Within r²SCAN+rVV10, mercury sulfide (HgS) (Pmn2<sub>1</sub>) is found to have a m*<sub>DOS</sub> (electrons) of 0.24 m0, a N<sub>C</sub> (300 K) of 3e+18 cm^-3, a gap to the next-higher conduction band of 0.99 eV, an effective mass (holes) of 0.83 m0, a hole density-of-states effective mass of 1.9 m0 and a hole effective density of states (Nv) at 300 K of 6.6e+19 cm^-3. C<sub>12</sub>H<sub>10</sub>CuIN<sub>4</sub> (P-1) was studied in r²SCAN+rVV10, where its m*<sub>DOS</sub> (electrons) equals 4.3 m0, its N<sub>C</sub> (300 K) equals 2.2e+20 cm^-3, its gap to the next-higher conduction band equals 0.02 eV, its hole density-of-states effective mass equals 21 m0, its hole effective density of states (Nv) at 300 K equals 2.3e+21 cm^-3 and its ΔE(VB1–VB2) equals 0.06 eV. Within r²SCAN+rVV10, SrY<sub>2</sub>S<sub>4</sub> (Cmcm) is found to have a m*<sub>DOS</sub> (electrons) of 0.66 m0, a N<sub>C</sub> (300 K) of 1.4e+19 cm^-3, a gap to the next-higher conduction band of 0.15 eV, an effective mass (holes) of 1.1 m0, a hole density-of-states effective mass of 1.6 m0 and a hole effective density of states (Nv) at 300 K of 4.9e+19 cm^-3. indium antimonate (InSbO<sub>4</sub>) (Cmmm) was studied in r2SCAN, where its m*<sub>DOS</sub> (electrons) equals 0.23 m0, its N<sub>C</sub> (300 K) equals 2.7e+18 cm^-3, its gap to the next-higher conduction band equals 3.92 eV, its effective mass (holes) equals 1.7 m0, its hole density-of-states effective mass equals 1.7 m0 and its hole effective density of states (Nv) at 300 K equals 5.4e+19 cm^-3. Ra<sub>2</sub>PuSnO<sub>6</sub> (Fm-3m) was studied in r2SCAN, where its m*<sub>DOS</sub> (electrons) equals 6.9 m0, its N<sub>C</sub> (300 K) equals 4.6e+20 cm^-3, its energy separation to the next conduction band of the same spin equals 0.15 eV, its hole density-of-states effective mass equals 29 m0, its hole effective density of states (Nv) at 300 K equals 3.9e+21 cm^-3 and its splitting between the top valence band and the next same-spin band equals 0.02 eV. Rb<sub>3</sub>InV<sub>2</sub>O<sub>8</sub> (P-3m1) was studied in r2SCAN, where its m*<sub>DOS</sub> (electrons) equals 14 m0, its N<sub>C</sub> (300 K) equals 1.3e+21 cm^-3, its gap to the next-higher conduction band equals 0.14 eV, its effective mass (holes) equals 3.5 m0, its hole density-of-states effective mass equals 14 m0 and its hole effective density of states (Nv) at 300 K equals 1.3e+21 cm^-3. Fr<sub>5</sub>HCl<sub>4</sub> (Immm) was studied in r²SCAN+rVV10, where its m*<sub>DOS</sub> (electrons) equals 0.83 m0, its N<sub>C</sub> (300 K) equals 1.9e+19 cm^-3, its gap to the next-higher conduction band equals 0.38 eV, its effective mass (holes) equals 2.6 m0, its hole density-of-states effective mass equals 4.1 m0 and its hole effective density of states (Nv) at 300 K equals 2.1e+20 cm^-3. sodium hexahydroxogermanate (Na<sub>2</sub>Ge(OH)<sub>6</sub>) (R-3) was studied in r²SCAN+rVV10, where its m*<sub>DOS</sub> (electrons) equals 0.42 m0, its N<sub>C</sub> (300 K) equals 6.8e+18 cm^-3, its gap to the next-higher conduction band equals 3.53 eV, its effective mass (holes) equals 7.7 m0, its hole density-of-states effective mass equals 17 m0 and its hole effective density of states (Nv) at 300 K equals 1.7e+21 cm^-3. Within r²SCAN+rVV10, K<sub>3</sub>Ce<sub>2</sub>TiSe<sub>6</sub> (C2/m) is found to have a m*<sub>DOS</sub> (electrons) of 2.1 m0, a N<sub>C</sub> (300 K) of 7.6e+19 cm^-3, an energy separation to the next conduction band of the same spin of 0.04 eV, an absolute energy difference between the majority- and minority-spin conduction band edges of 0.42 eV, a hole density-of-states effective mass of 15 m0 and a hole effective density of states (Nv) at 300 K of 1.4e+21 cm^-3. Within r2SCAN, SrCrOsO<sub>6</sub> (P312) is found to have a m*<sub>DOS</sub> (electrons) of 2.9 m0, a N<sub>C</sub> (300 K) of 1.2e+20 cm^-3, an energy separation to the next conduction band of the same spin of 0.00 eV, an effective mass (holes) of 1.2 m0, a hole density-of-states effective mass of 3.2 m0 and a hole effective density of states (Nv) at 300 K of 1.5e+20 cm^-3. Within r²SCAN+rVV10, Yb(H<sub>2</sub>SO<sub>4</sub>)<sub>2</sub>(HSO<sub>4</sub>)<sub>2</sub> (P-1) is found to have a m*<sub>DOS</sub> (electrons) of 0.54 m0, a N<sub>C</sub> (300 K) of 1e+19 cm^-3 and a ΔE(VB1–VB2) of 0.01 eV. Li<sub>2</sub>CdSiS<sub>4</sub> (I-4) was studied in r2SCAN, where its m*<sub>DOS</sub> (electrons) equals 0.39 m0, its N<sub>C</sub> (300 K) equals 6.2e+18 cm^-3, its gap to the next-higher conduction band equals 0.22 eV, its effective mass (holes) equals 2.0 m0, its hole density-of-states effective mass equals 3.9 m0 and its hole effective density of states (Nv) at 300 K equals 1.9e+20 cm^-3.